substrate-free HfO2 film with a thickness of 6 cation layers, cut parallel to the (011) plane of the polar Pca21 crystal, polarization along c, per 37 Å² cell: 3 H2O on each side, 1 H⁺ removed from the positive side and added to the negative side
functional: one-shot HSE06 on r²SCAN+rVV10 orbitals and geometries
remark: not checked against measurements; some molecules are loosely bound and turn easily; sensitive to the arrangement of H; the k-mesh can miss a band edge
EA (bulk band edge, positive polar face): 0.97 eV
bulk-referenced electron affinity (negative polarization face): 1.18 eV

free-standing ZrO2 slab (parent phase: monoclinic P21/c, orientation: (111), cation layers: 5), each face with 1 extra O in peroxide form per 49 Å² surface cell
functional: r²SCAN+rVV10
remark: not checked against measurements; the k-mesh can miss a band edge
average bulk-based EA of the two surfaces: 3.30 eV

a free-standing (101) film of 8 cation layers cut from polar orthorhombic (Pca21) Hf0.5Zr0.5O2, polar axis c, Hf and Zr in alternate planes, at -1.5% biaxial strain, with 1 × (OH⁻ added on the positive face and H⁺ added on the negative face) per 36 Å² cell
functional: one-shot HSE06 on r²SCAN+rVV10 orbitals and geometries
remark: not checked against measurements; sensitive to the arrangement of H; the k-mesh can miss a band edge
EA (bulk band edge, positive polar face): 1.28 eV
bulk-referenced electron affinity (negative polarization face): 1.24 eV

unsupported monoclinic θ-Al2O3(001) film (C2/m, 6 cation layers), indexed with a = 11.8 Å, b = 2.9 Å, c = 5.6 Å, (2×1) slab, each surface with 3 adsorbed HF per 34 Å²
functional: r²SCAN+rVV10
remark: not checked against measurements; some molecules are loosely bound and turn easily; sensitive to the arrangement of H; the k-mesh can miss a band edge
average bulk-based EA of the two surfaces: 2.95 eV